BaSr$_{2}$RhO$_{5}$ in Immm, orthorhombic, (100)-oriented surface, t$_{film}$ = 7.6 Å; HSEsol; largest on-site spin moment 0.601 μ_B
H3CdSI3 in P1, sheet, 1 layer; r2SCAN+D3(BJ); enthalpy of formation -0.4 eV per atom
Sc3InAl2N6 in C2/m, neutral Al vacancy, 36-atom cell; GGA-PBEsol; computed widest band gap in the vicinity of the Fermi level 1.591 eV; computed HOMO-LUMO gap 0.000 eV
Ca$_{2}$MgPt$_{4}$Al$_{3}$ in P$\bar{4}$m2, tetragonal, neutral calcium vacancy, calculated in a cell of 40 atoms; r2SCAN+SOC; electronic DOS in a window of about ±0.4 eV centered on the Fermi energy 0.362 states/eV per atom
Sc2VC2 in C2/c; r²SCAN; a 5.406 Å; unit cell dimension b 9.755 Å; c 5.384 Å; calculated density 4.033 g cm⁻³; mean nearest-neighbour distance 2.094 Å; interaxial angle β in the conventional cell 107.0 degrees
matlockite-type BaFI in P4/nmm, (100) surface, 9.2 Å film; GGA-PBEsol; γ$_{surf}$ 0.4 J/m^2
InGaP$_{2}$ in R$\bar{3}$m, rhombohedral, (11$\bar{2}$0)-oriented surface, t$_{film}$ = 8.0 Å; HSE; computed minimum direct energy gap 1.509 eV; vs observed: bulk Ga0.5In0.5P (alloy, F-43m): band gap = 1.9 eV (298 K, direct, random alloy (disordered Ga/In))
KSb in P21/c, Rb substituting for K (next to 2 K and 7 Sb), 1 in 16; GGA-PBEsol; a 7.163 Å; unit cell dimension b 6.969 Å; c 13.36 Å; mean dopant–neighbour distance over the 9 closest atoms 3.783 Å; relative change in volume per atom 0.784 %
W$_{2}$S$_{3}$Te, sheet; HISS (remark: doubtful); EA 4.3 eV
Sr3Ag2Zn2P4 in P-3m1; GGA-PBEsol; electronic DOS in a window of about ±0.4 eV centered on the Fermi energy 0.128 states/eV per atom
chalcopyrite ZnSiAs$_{2}$, gold atom occupying a zinc lattice site, 1/16 substitution; SOGGA (remark: doubtful: it includes the strain energy of another functional's geometry); substitutional energy 1.2 eV
Ba$_{4}$Sn$_{3}$Ge$_{9}$ in Cm, monoclinic; r²SCAN; calculated density 6.071 g cm⁻³; mean nearest-neighbour distance 2.825 Å; a 11.54 Å; unit cell dimension b 11.36 Å; c 8.603 Å; interaxial angle β in the conventional cell 130.8 degrees
CaSn$_{2}$ in R$\bar{3}$m, rhombohedral, (11$\bar{2}$0)-oriented surface, t$_{film}$ = 6.6 Å; GGA-PBEsol; computed E$_{gap}$ 0.0 eV
HgSbTeI in Cm, monoclinic, gallium atom occupying a mercury lattice site, 1/6 substitution; r2SCAN-L (remark: doubtful: it includes the strain energy of another functional's geometry); substitutional energy 0.4 eV
HfTi$_{3}$C$_{2}$As$_{2}$ in P3m1, trigonal, (11$\bar{2}$0)-oriented surface, t$_{film}$ = 4.8 Å; r²SCAN; γ$_{surf}$ 2.1 J/m^2
Fe$_{4}$Rh$_{5}$Cu in P4/mmm, tetragonal, (101)-oriented surface, t$_{film}$ = 11.7 Å; HISS (remark: doubtful: it includes the strain energy of another functional's geometry); γ$_{surf}$ 2.3 J/m^2
Ti$_{2}$Ni, (101) film, ~14 Å slab cut parallel to the {310} planes of the cubic parent structure; GGA-PBEsol; electronic DOS in a window of about ±0.2 eV centered on the Fermi energy 0.972 states/eV per atom
LiH3Se2O6 in P1, neutral Se interstitial, 72-atom cell, from the pure elements; optB88-vdW (remark: doubtful: it includes the strain energy of another functional's geometry); formation energy E$_{f}$ 2.0 eV
TiTaAl$_{2}$C$_{4}$ in C2/m, monoclinic, (010)-oriented surface, t$_{film}$ = 4.6 Å; DFT-LDA (remark: doubtful: it includes the strain energy of another functional's geometry); γ$_{surf}$ 3.2 J/m^2
Nb$_{23}$ReAl$_{8}$ in I$\bar{4}$m2, tetragonal; r²SCAN; a 10.29 Å; c 10.42 Å
Mn$_{5}$Al in Cmmm, orthorhombic, (100)-oriented surface, t$_{film}$ = 7.8 Å; PBEsol+DMFT; computed E$_{gap}$ 0.0 eV
VRu3Ge2 in P4/mmm, (101) surface, 5.7 Å film; GGA-PBEsol; γ$_{surf}$ 2.3 J/m^2
SrAgTaS$_{4}$ in P2$_{1}$/m, monoclinic; rev-vdW-DF2; harmonic average of the effective mass of holes over crystal directions 1.366 mₑ
BaAu$_{8}$Cu$_{4}$ in C2/m, monoclinic, silver atom occupying a gold lattice site (14-fold site), 1/16 substitution; HSE; substitutional energy 0.0 eV